First-principles data

crystal	case	theory	remark	core-level Ru 3d5/2 binding energy (from the Fermi level, calibrated to one measured line) [eV]	core-level Ru 3d5/2 binding-energy shift (relative to the substrate's own line) [eV]
(0001) face of ruthenium with 25% of its hcp hollows filled by oxygen in a 2×2 superstructure	surface Ru atom (bonded to O and 9 Ru, and to Ti of the adsorbate; 1.2 Å below the adsorbate-free surface's top heavy atom) beside reacted TiI4 (split into ITi (on O and Ru) and 3 × I (on Ru)), coverage = 0.99/nm2	RPBE ΔSCF on r²SCAN+rVV10 geometries	its lab check passed, but had no case like this; other products may be lower	279.89	-0.10